| Formula | Space group | Method | Volume [Å3/atom] |
|---|---|---|---|
| trigonal tantalum tungsten titanium sulfide (TaWTi2S8) | P3m1, no. 156 | HSE06+D3(BJ) | 18 |